DFT results

When CsRbMg2F6 in Fm-3m is calculated with r2SCAN meta-GGA, the heat of formation is -3.51 eV atom⁻¹.

When LiCu2PS4 in Pmn21 is calculated with r2SCANh, the cell volume per atom is 17.9 Å³/atom.

When PdPS in Pbcn is calculated with r2SCAN+rVV10, the cell volume per atom is 18.1 Å³/atom.

We ran DFT (PBE) on NaLi(BF4)2 in P-3m1 and found that its cell volume per atom is 12.3 Å³/atom.

When LuHf2TaO8 in P1 is calculated with G₀W₀@r2SCAN, the lowest direct r2SCAN+G0W0 bandgap is 6.37 eV and the Eg,dir − Eg (G0W0 on r2SCAN) is 0.16 eV.

We ran r2SCAN meta-GGA on VMo2N3 in P-6m2 and found that its bulk elastic modulus is 367 GPa.

When tantalum iodide (TaI4) in Cmc21 is calculated with r2SCAN+rVV10, the magnetic moment per atom is 0.00 μB per atom.

When Mo3Co3As2P in P-62m is calculated with DFT (PBE), the heat of formation is -0.32 eV atom⁻¹.